DFT results

* cerium cobalt germanide (CeCo₂Ge₂) (space group I4/mmm, #139): r2SCAN bulk elastic modulus 111 GPa
* Rb$_{2}$ZnSnF$_{6}$ (space group Fm-3m, no. 225): HSE06 calculated smallest direct band-gap energy E$_{g}$,dir 5.11 eV, calculated band gap in the presence of spin-orbit coupling 4.44 eV, calculated E$_{g}$^dir (with SOC) 5.08 eV
* AlCl2F (space group Immm): r²SCAN+rVV10 volume 18 A^3/atom
* MgTaCoRu (space group F-43m, no. 216): r2SCAN R at λ = 450 nm 49 %, R at λ = 550 nm 51 %, R at λ = 633 nm 53 %, R at λ = 650 nm 52 %
* SrMg$_{2}$RhZn (space group P4/mmm, no. 123): r2SCAN imaginary part of the dielectric constant due to interband transitions at 3 eV 9.2, imaginary part of the dielectric constant due to interband transitions at 5 eV 3.8
* Cs$_{4}$IO$_{5}$ (space group I4, no. 79): HSE06 calculated smallest direct band-gap energy E$_{g}$,dir 2.76 eV, calculated band gap in the presence of spin-orbit coupling 1.57 eV
* Co$_{7}$Zn (space group Fm-3m, no. 225): r2SCAN number of 3d electrons per cobalt atom in filled states 7.8, occupied Co 3d band center relative to the Fermi level -2.83 eV, number of 3d electrons per zinc atom in filled states 9.9, occupied Zn 3d band center relative to the Fermi level -7.77 eV
* Sc$_{3}$Te$_{3}$Se (space group I4$_{1}$32, no. 214): r²SCAN+rVV10 elastic constant C$_{11}$ 115 GPa, elastic constant C$_{12}$ 21.3 GPa, elastic constant C$_{44}$ 31.1 GPa
* AgCrO$_{4}$ (space group P2$_{1}$/c, no. 14): r²SCAN+rVV10 mean atoms-in-molecules (AIM) basin volume for Ag 14.7 Å³, mean atoms-in-molecules (AIM) basin volume for Cr 7.2 Å³, mean atoms-in-molecules (AIM) basin volume for O 14.3 Å³
* C16H13NO (space group P-1): r²SCAN+rVV10 E$_{hull}$ 160 meV atom⁻¹, cohesive energy (E$_{coh}$) 5.28 eV/atom, density 1.39 g/cm³
* Sr$_{3}$USc$_{2}$P$_{6}$ (space group C2/m, no. 12): r2SCAN closest U–P contact distance 2.68 Å, closest Sc–P contact distance 2.74 Å, closest Sr–P contact distance 3.05 Å
* Ba$_{2}$Pt$_{4}$AgBi$_{3}$ (space group P-4m2, no. 115): r²SCAN+rVV10 unscreened Drude plasma frequency ħω_p 3.91 eV, smallest principal Drude plasma energy ħω_p 3.04 eV, lowest plasmon energy 11.22 eV, solar absorptance of an opaque sample 48 %, T$_{lum}$ (film thickness 10 nm) 28 %, spectral width of the indefinite-permittivity range 0.00 eV